{"formula": "otherwise H-covered Si(001)-2×1 with rebonded SB steps", "case": "reaction Si3H8(g) → Si2H5* + SiH3* (dissociative adsorption) at the two atoms of the upper terrace's last dimer (bare Si and bare Si), 4.73 nm² cell", "xc": "r²SCAN+rVV10", "d(Si–Si) in the product, shorter of two new bonds [Å]": 2.34, "bond length r(Si–Si) in the reaction product (longer of two bonds created) [Å]": 2.36}